Compound & Space group & Method & Enthalpy of formation [eV per atom] \\
\hline
Ti4Mo3 & Cm & r²SCAN & -0.1 \\